First-principles data

PBEsol run on rhombohedral MgSnC₂N₄ [#166] finished: lowest ω_opt(Γ) (< 0 if imaginary) = 38.34 cm⁻¹, mean electronic dielectric constant ε∞ = 5.530, orientationally averaged refractive index in the long-wavelength limit = 2.352, optical anisotropy Δn (ne − no) = 0.763
PBEsol run on tetragonal Pt₂Cu₃ [#139] finished: lowest ω_opt(Γ) (< 0 if imaginary) = 78.53 cm⁻¹
BEEF-vdW run on rhombohedral Li₂PdBr₆ [#148] finished: lowest ω_opt(Γ) (< 0 if imaginary) = 60.45 cm⁻¹
PBEsol run on rhombohedral Sc₂InS [#166] finished: lowest ω_opt(Γ) (< 0 if imaginary) = 102.3 cm⁻¹
r²SCAN run on tetragonal Co₂NiSn [#123] finished: lowest ω_opt(Γ) (< 0 if imaginary) = 126.7 cm⁻¹
PET-MAD-S 1.6 (machine-learned potential) run on monoclinic In₂GaB₂N₅ [#8] finished: lowest ω_opt(Γ) (< 0 if imaginary) = 70.92 cm⁻¹
PET-OMat-S (machine-learned potential) run on PbCrF6 [R-3] finished: lowest ω_opt(Γ) (< 0 if imaginary) = 71.80 cm⁻¹
r²SCAN run on tetragonal BaPb₃S₄ [#123] finished: lowest ω_opt(Γ) (< 0 if imaginary) = -82.57 cm⁻¹
SevenNet-0 (machine-learned potential) run on tetragonal NbRh₂Co [#123] finished: lowest ω_opt(Γ) (< 0 if imaginary) = 99.38 cm⁻¹
MACE-MPA-0 (machine-learned potential) run on monoclinic V₈CrW [#12] finished: lowest ω_opt(Γ) (< 0 if imaginary) = 133.0 cm⁻¹
PET-OMat-S (machine-learned potential) run on cubic MoCoSi [#216] finished: lowest ω_opt(Γ) (< 0 if imaginary) = 257.1 cm⁻¹
rev-vdW-DF2 run on cubic NaCaTlGe [#216] finished: lowest ω_opt(Γ) (< 0 if imaginary) = 50.07 cm⁻¹
PET-OMat-S (machine-learned potential) run on rhombohedral Fe₂Co₂Sn [#166] finished: lowest ω_opt(Γ) (< 0 if imaginary) = 161.2 cm⁻¹
PET-OMat-S (machine-learned potential) run on orthorhombic PdPbS [#29] finished: lowest ω_opt(Γ) (< 0 if imaginary) = 46.41 cm⁻¹
PBEsol run on FeCoGa [I4mm] finished: lowest ω_opt(Γ) (< 0 if imaginary) = 213.4 cm⁻¹
SevenNet-0 (machine-learned potential) run on monoclinic YLiGa [#12] (remark: doubtful: it relaxed to a cell whose proportions differ from the given one's by over 8%) finished: lowest ω_opt(Γ) (< 0 if imaginary) = 72.35 cm⁻¹
PET-OMat-S (machine-learned potential) run on tetragonal NbPd₃Zn₂ [#123] finished: lowest ω_opt(Γ) (< 0 if imaginary) = 79.67 cm⁻¹
SevenNet-0 (machine-learned potential) run on tetragonal MnPt₄Ni₅ [#83] finished: lowest ω_opt(Γ) (< 0 if imaginary) = 88.27 cm⁻¹
PET-OMat-S (machine-learned potential) run on KBaSb [P-62m] finished: lowest ω_opt(Γ) (< 0 if imaginary) = 46.14 cm⁻¹
PET-OMat-S (machine-learned potential) run on trigonal Pb₃Ge₃S₂Se₄ [#164] finished: lowest ω_opt(Γ) (< 0 if imaginary) = -91.24 cm⁻¹
PET-OMat-S (machine-learned potential) run on monoclinic V₂Ta₃Si₄ [#14] finished: lowest ω_opt(Γ) (< 0 if imaginary) = 92.31 cm⁻¹
PBEsol run on hexagonal TiWInC [#186] finished: lowest ω_opt(Γ) (< 0 if imaginary) = 61.63 cm⁻¹
MACE-MPA-0 (machine-learned potential) run on hexagonal Y₃MnAl₃Sn₂ [#189] finished: lowest ω_opt(Γ) (< 0 if imaginary) = 93.04 cm⁻¹
MACE-MPA-0 (machine-learned potential) run on rhombohedral Sr₂BaAsPO₈ [#160] finished: lowest ω_opt(Γ) (< 0 if imaginary) = -106.1 cm⁻¹
rVV10 run on triclinic C₁₀H₁₈Br₂N₄S₂Sn [#2], at 3 GPa (remark: doubtful: the cells may differ in a second way, such as a distortion that only some of them made, so their differences needn't come from the stated change) finished: lowest ω_opt(Γ) (< 0 if imaginary) = 51.67 cm⁻¹
MACE-MPA-0 (machine-learned potential) run on MnFe14Al [Cmmm] finished: lowest ω_opt(Γ) (< 0 if imaginary) = 105.9 cm⁻¹
MACE-MPA-0 (machine-learned potential) run on rhombohedral YZr₂Co₄Zn [#166] (remark: doubtful: it relaxed to a cell whose proportions differ from the given one's by over 8%) finished: lowest ω_opt(Γ) (< 0 if imaginary) = 95.02 cm⁻¹
PBEsol run on rutile MgF2 [P42/mnm], -3% biaxial strain in the (001) plane, other dimensions held finished: lowest ω_opt(Γ) (< 0 if imaginary) = 32.35 cm⁻¹
rVV10 run on C10H8I2N2Pt [C2/c], at 2 GPa finished: lowest ω_opt(Γ) (< 0 if imaginary) = 19.07 cm⁻¹
r²SCAN run on tetragonal TbPdAl₅ [#123] finished: lowest ω_opt(Γ) (< 0 if imaginary) = 129.3 cm⁻¹
MACE-MPA-0 (machine-learned potential) run on rhombohedral Co₃Ni₂ [#166] finished: lowest ω_opt(Γ) (< 0 if imaginary) = 86.97 cm⁻¹
SevenNet-l3i5 (machine-learned potential) run on hexagonal ScNbNi₄Al₂ [#187] finished: lowest ω_opt(Γ) (< 0 if imaginary) = 99.42 cm⁻¹